Simulation summary

Within PBEsol on HSE06 geometries, the vacancy–Hf complex (VGe–HfGe) in α-quartz GeO2 (P3121, No. 152) (charge -1, spin 1/2, about C1 symmetry, nucleus: Ge with 4 O at 1.70 to 1.78 Å, 4.01 Å from the atom with the most spin) is found to have an e²qQ/h of ⁷³Ge of 38.8 MHz and a Voronoi atomic spin population ρ of 0.002 electrons.